Calculated properties

vdW-DF2 predicts that Mg₃ZnCd₆S₂Te₈ [P1, triclinic] (remark: doubtful: it includes the strain energy of another functional's geometry) has a formation energy referenced to the Imm2 phases of Mg₂Cd₃STe₄ and Zn₂Cd₃STe₄ of 0.458 meV atom⁻¹.